Task: estimate the ωB97M-V//ωB97X-D3(BJ) result for AsHF⁻(g) → AsF(g) + H⁻(g) (remark: not checked against measurements).
Answer: dissociation energy at 0 K 3.23 eV

Q: What does TASK on r2SCAN+rVV10 geometries give for a shorted capacitor of tetragonal (P4mm) PbTiO3 (001) between Rh(001) electrodes (17 cation planes thick, ending in TiO2, fcc Rh strained to fit the film, abrupt single-domain model) (remark: the same calculation in r2SCAN+rVV10 missed its lab check; carriers spilled into the film in r2SCAN+rVV10, so barriers and fields reflect a pinned band edge, not the interface; includes any change in the interface's bonding)?
A: The change in the electron barrier on polarization switching (pointing away from the electrode minus toward it) is 1.22 eV.

Task: estimate the ωB97X-D3(BJ) result for the post-reaction complex of the ligand exchange MoOF4 + BH3 → MoH(O)F3 + BH2F in the gas phase (in the singlet electronic state).
Answer: Mo-F distance (bond that the reaction breaks) 2.27 Å, Mo-F Mayer bond order (bond that the reaction breaks) 0.22, B-H distance (bond that the reaction breaks) 1.45 Å, B-H Mayer bond order (bond that the reaction breaks) 0.36, Mo-H distance (bond that the reaction forms) 1.81 Å and Mo-H Mayer bond order (bond that the reaction forms) 0.57

Task: estimate the r2SCAN+rVV10 on rescaled rev-vdW-DF2 geometries result for a single substitutional Pt impurity in the surface plane of Ti(0001) (remark: the same calculation in rev-vdW-DF2 missed its lab check on pure metals; magnetic, but relaxed without spin).
Answer: substitution energy (Pt taken from solid Pt, Ti returned to solid Ti) -2.32 eV and segregation energy (from the like site 4.5 Å deep, negative if this site is favored) -0.41 eV

Task: estimate the optB88-vdW//rev-vdW-DF2 result for CHNCH* → HCN* + CH* on Al/Co-terminated CoAl(110) (remark: not checked against measurements).
Answer: reaction energy (each species adsorbed separately) -1.25 eV

Task: estimate the LC-ωPBE-D3(BJ)/SMD//B3LYP-D4 result for the aqueous cleavage of the Si-O bond of Si(CH3)3-OSi(OH)3 (a cluster model of a silylated oxide or low-k film) by water (helped by acetic acid) (extra explicit H2O: 3, etchant: 1 mol/L, pathway: direct, no adduct) (remark: this method missed its lab check).
Answer: Gibbs energy barrier at 25 °C (largest rise from the reactants or any minimum reached first) 89.8 kJ/mol and log10 of the Eyring rate per bond in s⁻¹ (25 °C, 1 mol/L of etchant) -2.9

Task: estimate the B2GP-PLYP-D3(BJ)//ωB97X-D3(BJ) result for the gas-phase dissociative ionization e⁻ + Ni(CO)2(thf) → Ni(CO)(thf) + CO⁺ + 2 e⁻ (thf: tetrahydrofuran) (remark: not checked against measurements).
Answer: thermochemical threshold energy at 0 K 15.58 eV

Q: What does transition-state theory on optB88-vdW//r2SCAN+rVV10 (no better than guessing on published processes) give for the initial uptake of bis(cyclopentadienyl)ruthenium after the inhibitor (dimethylamino)trimethylsilane (100 Pa; a layer with a one-molecule gap in each cell wherever it stays, which leaves SiOCH with none) on bare Ru(0001) vs. methylated a-SiO2 as a SiOCH model (2.8 nm⁻² Si-CH3, 1.4 nm⁻² OH) (precursor gas at 10 Pa) (remark: r2SCAN+rVV10 missed its lab check on sticking probabilities; first steps on ideal surfaces, not a film's selectivity; one patch of a glass that a learned potential made; the slab may have a lower form; this approach missed its lab check on selectivity; uptake on Ru(0001) may be too high; uptake on SiOCH may be too low)?
A: The log10 of the uptake rate on Ru(0001) over that on SiOCH (150 °C) is 19.1, the log10 of the uptake rate on Ru(0001) over that on SiOCH (250 °C) is 15.3 and the log10 of the uptake rate on Ru(0001) over that on SiOCH (350 °C) is 12.9.

Task: estimate the ωB97X-D3(BJ) result for gaseous Lu(OH) (name: hydroxolutetium).
Answer: Lu-O distance 1.933 Å

Task: estimate the r2SCAN + T-matrix and Boltzmann transport result for Ta in an interstitial position (Ta_i) in 3C-silicon carbide (No. 216) (net charge +3 per defect, number density 1 x 10^20/cm^3, scattering by free charge carriers excluded) (remark: this method missed its lab check on dopants that give free carriers; the defect's scattering is probably a little low; may not be converged in the phonon mesh).
Answer: lattice thermal conductivity at 200 K 134 W/(m K), lattice thermal conductivity at 400 K 100 W/(m K) and lattice thermal conductivity at 600 K 80.7 W/(m K)

Task: estimate the optB88-vdW//r2SCAN+rVV10 result for HfCl4 adsorbed on a full inhibitor layer of ethanol (bound by EtOH + OH* → C2H5O* + H2O; 5.9 per nm²), less one molecule per cell, on amorphous HfO2 with 6.7 OH per 100 Å² of surface (1.19 nm² of surface per supercell) (remark: not checked against measurements; it binds more strongly between the inhibitors; one patch of a glass that a learned potential made).
Answer: molecular adsorption energy (negative if bound) -0.77 eV

Task: estimate the r²SCAN result for an O atom (bonded to 1 Ga and 2 Zn; to 1 In, 1 Ga and 2 Zn without the defect; 2.28 Å from the defect) at interstitial H (charge -1; as a hydroxyl; nearest metals Ga at 2.5 Å, Zn at 2.5 Å, Ga at 2.9 Å, Zn at 2.9 Å and Zn at 3.2 Å) in low-density a-InGaZnO4 (ρ = 4.75 g/cm³) (remark: such values missed their lab check; a learned potential made the glass; metals trap two of the electrons, and in HSE06 such forms are almost never as stable as charge +1; includes a lasting rearrangement of the glass).
Answer: quadrupole coupling C_Q of ¹⁷O 4.65 MHz and field-gradient asymmetry η 0.55

Q: What does PBE0-D3(BJ)//ωB97X-D3(BJ) give for the gas-phase ligand exchange SiH2Cl2 + Al(CH3)3 → SiH2ClCH3 + Al(CH3)2Cl (remark: not checked against measurements)?
A: The reaction enthalpy at 298 K is -87.1 kJ/mol.

Task: estimate the transition-state theory on r2SCAN+rVV10 result for tetraisopropoxohafnium adsorbed on a full inhibitor layer of (dimethylamino)trimethylsilane (bound by SiMe3(NMe2) → SiC5H14N* + ½ H2; 2.0 per nm²), less one molecule per cell, on bare W(110) surface (1.48 nm² of surface per supercell) (remark: not checked against measurements; with estimated vibrations).
Answer: Arrhenius activation energy of molecular desorption (250 °C) 1.11 eV, log10 of the prefactor of molecular desorption in s⁻¹ (250 °C) 19.9, log10 of the rate constant of molecular desorption in s⁻¹ (150 °C) 6.6, log10 of the rate constant of molecular desorption in s⁻¹ (250 °C) 9.2 and log10 of the rate constant of molecular desorption in s⁻¹ (350 °C) 10.9

Q: What does r2SCAN on r2SCAN+rVV10 geometries give for a C atom (in C5H13AlO; bonded to H, O and 2 C) of reacted AlMe2(OiPr) (inserted into a surface Si-Si bond) on H-terminated Si(100)-(2×1) (one H per dimer atom) (at a coverage of 0.85/nm²) (remark: other products may be lower; less sure, as electrons probably drifted into a level that the hole pulls down)?
A: The Bader charge of C (with the core hole, counting its charge) is -0.62 e and the adsorbate's gain of Bader electrons with the core hole (which overstates the charge transfer) is 0.21.

Task: estimate the DD-PBE0 result for N_O in amorphous In-Ga oxide (In:Ga = 1:5) (O site, pre-defect bonds 1.83/1.85 Å to Ga and 2.13 Å to In, EF = EC, vs. ½N2 and ½O2) (remark: a learned potential made the glass; not checked against measurements, and a related check on crystals missed; a single hole may be bound too weakly; one site in one model).
Answer: formation energy (charge 0) 4.60 eV

Task: estimate the PBEsol result for the band of the symmetric N-H stretch of weakly hydrogen-bonded NH2 bonded to Si (one mode per cell) at the reacting site before the step N-H* + SiH2I2 → N-SiH2I* + HI on (0001)-oriented β-Si3N4 with 6.0 NH2 and 6.0 NH surface species per nm² (computational cell 1.5 nm² in area).
Answer: mean length of the stretching bonds 1.023 Å

Q: What does binary-encounter-Bethe (BEB) theory on Hartree-Fock orbitals with an ωB97M-V threshold give for gaseous SbCl2(NMe2) (name: dichloro(dimethylamido)antimony) (remark: not checked against measurements)?
A: The total electron-impact ionization cross section at 70 eV is 17.7 Å², the total electron-impact ionization cross section at 100 eV is 17.0 Å², the total electron-impact ionization cross section at 200 eV is 13.2 Å², the total electron-impact ionization cross section at 500 eV is 7.62 Å² and the total electron-impact ionization cross section at 1000 eV is 4.58 Å².

Task: estimate the transition-state theory on HSE06-D3(BJ)//r2SCAN+rVV10 result for the reaction O-H* + MoCl5 → O-MoCl4* + HCl at a full inhibitor layer of (3-aminopropyl)triethoxysilane (bound by APTES + H* → SiC7H18NO2* + C2H6O; 1.4 per nm²) on amorphous SiO2 with 4.1 OH per nm² (1.45 nm² cell, gas at 10 Pa) (remark: not checked against measurements; an unconfirmed saddle; one patch of a glass that a learned potential made; the separated products may be too high; the slab has a lower form; with estimated vibrations).
Answer: log10 of the net rate per site in s⁻¹, ignoring competing reactions (250 °C) -2.2, log10 of the net rate per site in s⁻¹, ignoring competing reactions (400 °C) -2.0 and log10 of the net rate per site in s⁻¹, ignoring competing reactions (550 °C) -1.9

Q: What does ωB97M-V//ωB97X-D3(BJ) give for the gas-phase ion-pair formation e⁻ + Ti(SiH3)(OMe)3 → Ti(OMe)3⁺ + SiH3⁻ + e⁻ (remark: not checked against measurements)?
A: The thermochemical threshold energy at 0 K is 7.29 eV.

Q: What does PBEsol ΔSCF on r2SCAN+rVV10 geometries give for a C atom (bonded to 3 H and C; one of 4 alike) of intact adsorbed Hf(NEtMe)4 on bare CoSi2(111), ending in a Si-Co-Si trilayer (coverage 0.91 per nm²) (remark: its lab check passed, but had no case like this; the hole is probably overscreened in this small cell)?
A: The core-level C 1s binding energy (from the Fermi level, calibrated to one measured line) is 285.40 eV.

Q: What does r2SCAN+rVV10 give for layered hexagonal (held flat) GaN with Sc on 41.7% of the cation sites, with the dopants filling adjacent basal planes in turn (stress-free, Ga28Sc20N48 cell)?
A: The effective coordination number of Sc is 4.6, the mean bond length of Sc is 2.105 Å, the effective coordination number of Ga is 4.7, the mean bond length of Ga is 2.059 Å, the effective coordination number of N is 4.7 and the mean bond length of N is 2.078 Å.

Q: What does ωB97X-D3(BJ) give for the gas-phase reaction Si(OCH3)3(CH2CH2CH3) + Si(OH)(NH2)3 → Si(NH2)3(OSi(OCH3)2(CH2CH2CH3)) + CH3OH (second reactant: a molecular model of a silanol on nitride; surface modeled: silicon nitride)?
A: The Si-O distance (new bond in the first product) is 1.62 Å, the Si-O Mayer bond order (new bond in the first product) is 1.20, the Hirshfeld charge on the Si at the reaction site in the first product is 0.52 e, the H-O distance (new bond in the second product) is 0.96 Å and the H-O Mayer bond order (new bond in the second product) is 0.98.

Task: estimate the r2SCAN+rVV10//rev-vdW-DF2 result for the reaction cyclo[CH2CH2CH2CH2CHCH]* → cyclo[CH2CH2CH2CHCHCH]* + H* on Al-terminated γ-TiAl(110) (remark: not checked against measurements; the slab's lower magnetic state isn't used).
Answer: reaction energy (each species adsorbed separately) -0.16 eV

Task: estimate the HSE06 result for H on N's site in InAl7N8 (Cm) (an ordered alloy, on the 4b site with 3 Al + 1 In neighbours at a mean 1.92 Å) (remark: a further charge may be stable).
Answer: highest stable charge 2 e and lowest stable charge 0.00 e

Task: estimate the r2SCAN on HSE06 geometries result for an O vacancy defect neighboring N substituting for O (VO–NO) in rutile tin dioxide (No. 136) (charge +2, spin 1/2, about C2v symmetry, nucleus: Sn with 5 O at 2.03 to 2.06 Å and 1 N at 2.25 Å, 2.25 Å from the atom with the most spin).
Answer: net spin on the atom (in its Voronoi cell) -0.005 electrons

Q: What does r2SCAN + a Boltzmann size-effect model give for LiC6 (No. 191) (single-crystalline, (11-20) top surface, I ∥ [0001], specularity parameter p = 0 at all surfaces) (remark: not checked against measurements; its bulk resistivity comes from a calculation that missed its lab check)?
A: The square-wire resistivity at 295 K (5 nm wide) is 138 μΩ cm, the square-wire resistivity at 295 K (10 nm wide) is 79.2 μΩ cm and the square-wire resistivity at 295 K (20 nm wide) is 48.2 μΩ cm.

Task: estimate the a collision-limit estimate on ωB97M(2)//PBE0-D3(BJ) result for the gas-phase reaction Se(iBu)2 → Se(iBu) + iBu (remark: not checked against measurements).
Answer: log10 of an upper bound on the high-pressure rate constant in s⁻¹ (200 °C) -10.1, log10 of an upper bound on the high-pressure rate constant in s⁻¹ (300 °C) -4.7 and log10 of an upper bound on the high-pressure rate constant in s⁻¹ (400 °C) -0.9

Task: estimate the r2SCAN+rVV10 result for the reaction C2F3O2* → CF3* + CO2 at a full inhibitor layer of CF3COOH (bound by CF3COOH → C2O2F3* + ½ H2; 6.3 per nm²) on bare Ru(0001) (1.57 nm² cell) (remark: this method missed its lab check on layers' densities and losses; other bonds change too; the gaseous product is hardly bound there).
Answer: reaction energy (to the adsorbed products) 1.50 eV

Q: What does rev-vdW-DF2//r2SCAN+rVV10 give for the reaction HF(g) → HF(surface, split or whole) on AlN(10-10), with one OH on each top Al and one H on each top N, after adsorbing 6.5 HF per nm² (periodic surface cell, 0.93 nm² in area) (remark: not checked against measurements; a rebuilt layer, which a real surface needn't reach; the starting surface has a lower form)?
A: The mean reaction energy (from zero up to this coverage) is -2.02 eV and the mean reaction energy (from 4.3 per nm² up to this coverage) is -1.67 eV.

Q: What does r2SCAN+rVV10 + harmonic transition-state theory on rescaled rev-vdW-DF2 geometries and vibrations give for inward diffusion of H at the Si-terminated tetragonal WSi2(112) surface (1.2 H atoms/nm², from its most stable site on the surface to that up to 2.15 Å deep, no tunneling) (remark: not checked against measurements)?
A: The log10 of the rate constant in s⁻¹ (200 °C) is -7.9, the log10 of the rate constant in s⁻¹ (300 °C) is -4.2 and the log10 of the rate constant in s⁻¹ (400 °C) is -1.6.

Task: estimate the scalar-relativistic Hartree-Fock result for an isolated Ne⁰–Tc⁰ atom pair (lowest state found, referenced to the free atoms) (remark: not checked against measurements).
Answer: interaction energy (0.5 Å apart) 870.4 eV, interaction energy (0.6 Å apart) 474.8 eV, interaction energy (0.7 Å apart) 270.4 eV, interaction energy (0.8 Å apart) 164.7 eV, interaction energy (0.9 Å apart) 106.9 eV and interaction energy (1 Å apart) 72.07 eV